Simulation summary

PET-MAD-S 1.6 (machine-learned potential) predicts that monoclinic Li7VAs4 (space group C2/c) (+1.2% [100]/[010] shear strain) has a strain energy of 0.203 meV per atom and a shear stress σs of 0.316 GPa.